Q: What does DFT-PBE give for Li2PbSn (space group P4/mmm) (+1.5% uniaxial strain along [110]) (remark: doubtful)?
A: The E(ε) − E(0) is 0.661 meV/atom.

Q: What does PBE+D3(BJ) give for Mo2SSe2Te (space group P3m1) (uniaxially strained by -2.25% along [0001])?
A: The E(ε) − E(0) is 2.703 meV/atom and the σ_uniaxial (tensile > 0) is -1.816 GPa.

Q: What does PET-OMat-S (machine-learned potential) give for HfNb3N4 (space group Imm2) (+3% biaxial strain in the (100) plane)?
A: The E(ε) − E(0) is 34.63 meV/atom and the mean in-plane stress σ∥ (positive = tensile) is 16.00 GPa.

Task: estimate the WC result for WMoO6 (space group P4mm) ((110) in-plane biaxial strain of -1.2%) (remark: doubtful: the cells may differ in a second way, such as a distortion that only some of them made, so their differences needn't come from the stated change).
Answer: E(ε) − E(0) 5.119 meV/atom

Q: What does DFT-PBE give for Al2S3 (space group R-3c) (+3% biaxial strain in the (0001) plane)?
A: The E(ε) − E(0) is 19.25 meV/atom and the mean in-plane stress σ∥ (positive = tensile) is 5.661 GPa.

Q: What does DFT-PBEsol give for moganite (silicon dioxide) (space group C2/c) (uniaxially strained by +2% along [001])?
A: The E(ε) − E(0) is 0.488 meV/atom and the σ_uniaxial (tensile > 0) is 1.028 GPa.

Q: What does PET-OMat-S (machine-learned potential) give for tantala (Ta2O5) (space group Pmmn) ((100) in-plane biaxial strain of +0.5%)?
A: The E(ε) − E(0) is 0.767 meV/atom and the mean in-plane stress σ∥ (positive = tensile) is 1.666 GPa.

Q: What does PET-OMAD-S (machine-learned potential) give for SnMg2SiAs4 (space group I-4) (-3% equibiaxial strain in (110), other strain components zero)?
A: The E(ε) − E(0) is 18.39 meV/atom and the mean in-plane stress σ∥ (positive = tensile) is -4.096 GPa.